According to transition-state theory on r2SCAN+rVV10, the reaction La-O-H* + LaCp3 → La-O-La(C5H5)2* + CpH (next cycle's ligand exchange; following O-H* + LaCp3 → O-La(C5H5)2* + CpH and then O-La(C5H5)2* + H2O → O-La(C5H5)(OH)* + CpH and then O-La(C5H5)(OH)* + H2O → O-La(OH)2* + CpH; the grafted La is bonded to two O and two OH of the surface) on (101) surface of α-cristobalite SiO2 with 4.9 Q³ silanols per nm² (periodic cell with a 1.63 nm² cross section) (remark: this method missed its lab check on barriers; a higher saddle may lie on the way; the reference surface relaxed to a lower form; the starting fragment isn't quite the equation's) has a log10 of the rate constant of crossing the barrier in s⁻¹ (from the adsorbed state, 100 °C) of 2.2, a log10 of the rate constant of crossing the barrier in s⁻¹ (from the adsorbed state, 200 °C) of 4.5, a log10 of the rate constant of crossing the barrier in s⁻¹ (from the adsorbed state, 300 °C) of 6.0 and a log10 of the rate constant of crossing the barrier in s⁻¹ (from the adsorbed state, 400 °C) of 7.0.
At the transition-state theory on r2SCAN+rVV10 level, the etch step (*Ge)(*Si)Si(OH)2 + H2O(g) + H2O(g) → (*Si)Si(OH)3 + *GeH + H2O(g) (H2O breaking the Si-Ge back bond, with a second H2O as the proton's relay; once the site has reacted with 1 H2O) on Si0.5Ge0.5(100)-(2×1), with one H on each dimer atom (at the Si that starts bonded to O at 1.64, O at 1.65, Si at 2.36 and Ge at 2.40 Å, whose 2.40 Å bond breaks, 1.22 nm² cell) (remark: this method missed its lab check on barriers; one random arrangement of the alloy) shows a log10 of the rate constant of crossing the barrier in s⁻¹ (from the adsorbed state, 25 °C) of -7.9, a log10 of the rate constant of crossing the barrier in s⁻¹ (from the adsorbed state, 250 °C) of 0.4 and a log10 of the rate constant of crossing the barrier in s⁻¹ (from the adsorbed state, 600 °C) of 4.7.
According to transition-state theory on HSE06-D3(BJ)//r2SCAN+rVV10, the reaction AsH2C(CH3)3(g) → AsHC(CH3)3* + H* (dissociative adsorption; AsHC(CH3)3 goes to the In atom and H to the P atom) at two bonded surface atoms (bare In and bare P) on clean InP(111)A-2×2 (1.80 nm² cell) (remark: r2SCAN+rVV10 missed its lab check on barriers) has a log10 of the rate constant of crossing the barrier in s⁻¹ (from the adsorbed state, 400 °C) of 6.1, a log10 of the rate constant of crossing the barrier in s⁻¹ (from the adsorbed state, 550 °C) of 7.3 and a log10 of the rate constant of crossing the barrier in s⁻¹ (from the adsorbed state, 700 °C) of 8.1.
At the transition-state theory on rev-vdW-DF2//r2SCAN+rVV10 level, the reaction SiH2Cl* → SiH2* + Cl* (decomposition of an adsorbed fragment; the group's Cl moves to a surface Si atom that is three or more bonds from its site, and its Si atom bonds to a surface Si atom that is two bonds from its site) at the two atoms of one dimer (Si-SiH2Cl and Si-Cl) on otherwise clean (2×1)-Si(001) with a lone P atom right below the active site (2.36 nm² slab cell) (remark: r2SCAN+rVV10 missed its lab check on barriers; the reference surface relaxed to a lower form) shows a log10 of the rate constant of crossing the barrier in s⁻¹ (from the start of the path, 400 °C) of 10.6, a log10 of the rate constant of crossing the barrier in s⁻¹ (from the start of the path, 600 °C) of 10.9, a log10 of the rate constant of crossing the barrier in s⁻¹ (from the start of the path, 800 °C) of 11.1 and a log10 of the rate constant of crossing the barrier in s⁻¹ (from the start of the path, 1000 °C) of 11.2.
At the transition-state theory on r2SCAN+rVV10 level, the reaction (O)2AlMe* + H2O → (O)2Al(OH)* + CH4 (co-reactant's ligand exchange; following O-H* + AlMe3 → O-AlMe2* + CH4 and then O-H* + O-AlMe2* → (O)2AlMe* + CH4; the grafted Al is bonded to two O and one OH of the surface) on hydroxylated α-Al2O3 substrate, (0001) face, bridging OH site density 15.3 nm⁻² (1.37 nm² slab cell) (remark: this method missed its lab check on barriers) shows a log10 of the rate constant of crossing the barrier in s⁻¹ (from the adsorbed state, 300 °C) of 3.0 and a log10 of the rate constant of crossing the barrier in s⁻¹ (from the adsorbed state, 400 °C) of 4.4.
At the transition-state theory on ωB97M-V//r2SCAN+rVV10 level, the reaction Ga(C2H5)2* → GaC2H5* + H* + C2H4(g) (β-hydride elimination; the group's β H atom goes to a surface In atom that is bonded to its site) at two bonded surface atoms (In-H and As-Ga(C2H5)2) on otherwise bare InAs(110) (1.57 nm² slab cell) (remark: not checked against measurements) shows a log10 of the rate constant of crossing the barrier in s⁻¹ (400 °C) of -1.4, a log10 of the rate constant of crossing the barrier in s⁻¹ (550 °C) of 1.2 and a log10 of the rate constant of crossing the barrier in s⁻¹ (700 °C) of 3.0.
According to transition-state theory on RPBE//r2SCAN+rVV10, the reaction SiCl2* → SiCl* + Cl* (decomposition of an adsorbed fragment; the group's Cl moves to a surface Ge atom that is two bonds from its site) bridging the two atoms of one dimer (Ge and Ge) on otherwise bare Ge(001)-(2×1) (2.56 nm² slab cell) (remark: r2SCAN+rVV10 missed its lab check on barriers) has a log10 of the rate constant of crossing the barrier in s⁻¹ (300 °C) of 6.2, a log10 of the rate constant of crossing the barrier in s⁻¹ (400 °C) of 7.1 and a log10 of the rate constant of crossing the barrier in s⁻¹ (500 °C) of 7.8.
According to transition-state theory on RPBE//r2SCAN+rVV10, the reaction InMe3 → InMe2* + Me* (dissociative adsorption) on bare wurtzite ZnO(10-10) (1.34 nm² cell) (remark: r2SCAN+rVV10 missed its lab check on barriers; a lower path may exist) has a log10 of the rate constant of crossing the barrier in s⁻¹ (from the adsorbed state, 100 °C) of 1.0, a log10 of the rate constant of crossing the barrier in s⁻¹ (from the adsorbed state, 200 °C) of 3.3, a log10 of the rate constant of crossing the barrier in s⁻¹ (from the adsorbed state, 300 °C) of 4.9 and a log10 of the rate constant of crossing the barrier in s⁻¹ (from the adsorbed state, 400 °C) of 5.9.
According to transition-state theory on r2SCAN+rVV10, the reaction N-H* + N-InMe2* → (N)2InMe* + CH4 (later ligand exchange; following N-H* + InMe3 → N-InMe2* + CH4; the grafted In is bonded to one N and two NH2 of the surface) on (0001) surface of β-Si3N4 covered with NH2 (6.0 nm⁻²) and NH (6.0 nm⁻²) (periodic cell with a 1.50 nm² cross section) (remark: this method missed its lab check on barriers) has a log10 of the rate constant of crossing the barrier in s⁻¹ (100 °C) of -2.6, a log10 of the rate constant of crossing the barrier in s⁻¹ (200 °C) of 0.6, a log10 of the rate constant of crossing the barrier in s⁻¹ (300 °C) of 2.8 and a log10 of the rate constant of crossing the barrier in s⁻¹ (400 °C) of 4.3.
According to transition-state theory on rev-vdW-DF2//r2SCAN+rVV10, the reaction C2H5* + H* → C2H6(g) (recombinative desorption) at two bonded surface atoms (Al-C2H5 and Sb-H) on otherwise bare AlSb(110) (1.61 nm² slab cell) (remark: r2SCAN+rVV10 missed its lab check on barriers) has a log10 of the rate constant of crossing the barrier in s⁻¹ (400 °C) of 5.0, a log10 of the rate constant of crossing the barrier in s⁻¹ (550 °C) of 6.4 and a log10 of the rate constant of crossing the barrier in s⁻¹ (700 °C) of 7.4.
According to transition-state theory on HSE06-D3(BJ)//r2SCAN+rVV10, the reaction AlCl3(g) → AlCl2* + Cl* (dissociative adsorption; AlCl2 goes to the Al adatom and Cl to the Al rest atom) at an adatom and the nearest rest atom (bare Al and bare Al) on clean AlN(0001)-(2×2) with Al adatoms (1.00 nm² slab cell) (remark: r2SCAN+rVV10 missed its lab check on barriers; a barrierless path may exist; a lower path may exist; one fragment hasn't reached its own site; the saddle may be that of another motion) has a log10 of the rate constant of crossing the barrier in s⁻¹ (from the adsorbed state, 1100 °C) of 10.3, a log10 of the rate constant of crossing the barrier in s⁻¹ (from the adsorbed state, 1350 °C) of 10.8 and a log10 of the rate constant of crossing the barrier in s⁻¹ (from the adsorbed state, 1600 °C) of 11.1.
At the transition-state theory on ωB97M-V//r2SCAN+rVV10 level, the ligand transfer F* + SiHCl(CH3)2 → Cl* + SiHF(CH3)2, which hands Cl to a top Y atom (originally bonded to 3 O and 3 F) on fluorinated bixbyite Y2O3(111) with 3.1 F/nm² (lateral cell area of 1.94 nm²) (remark: r2SCAN+rVV10 missed its lab check on barriers; the reagent may bind far more strongly at the surface's O) shows a log10 of the rate constant of crossing the barrier in s⁻¹ (from the adsorbed state, 150 °C) of -0.6, a log10 of the rate constant of crossing the barrier in s⁻¹ (from the adsorbed state, 250 °C) of 1.8 and a log10 of the rate constant of crossing the barrier in s⁻¹ (from the adsorbed state, 350 °C) of 3.5.